## C4 Ta3 Ti2 V1 [C2]
r²SCAN results
formation energy: -0.76 eV/atom

## Al2 Cu2 S2 Se1 Te1 [P1]
LDA results
formation energy: -0.64 eV/atom